| Compound | Case | Theory | Remark | Result |
|---|---|---|---|---|
| vacant O site at the 180° domain wall lying in the (010) plane of the polar o-phase (Pca2₁) of Hf0.5Zr0.5O2 | X2^- mode changes sign across the DW, polar layers unshifted (locally Pbca), [001] layered cation ordering, q = 0, O_3c site at (0.25, 0.75, 0.25) in the nonpolar reference cell, 1 defect/53 Å² of DW, DW motion by O shifts across the cation plane | HSE06 on r2SCAN+rVV10 geometries | not checked against measurements | barrier to the wall stepping through the defect in the more favorable direction 0.780 eV; activation energy of the single wall step that crosses the defect, taken in the harder direction 0.838 eV; overall DW propagation barrier across the defect site (easier direction) 0.893 eV; highest overall energy barrier for domain-wall motion past the defect in the harder direction 0.904 eV; domain-wall propagation barrier in the absence of the defect, at equal wall area 0.849 eV |
| Y on the Zr sublattice at the 180° domain boundary on (100) in polar orthorhombic ZrO2 (Pca2_1, No. 29) | with the tetragonal pattern reversed and the polar layers in register, charge -1, defect at (0, 0, 0) of the non-polar parent's cell, one defect per 51 Å² of wall, wall moving with oxygen crossing the cation plane | r2SCAN on r2SCAN+rVV10 geometries | not checked against measurements; uncorrected for its images' field, which can attract the wall | barrier to the wall stepping through the defect in the more favorable direction 0.033 eV; activation energy of the single wall step that crosses the defect, taken in the harder direction 0.170 eV; overall DW propagation barrier across the defect site (easier direction) 0.192 eV; highest overall energy barrier for domain-wall motion past the defect in the harder direction 0.204 eV |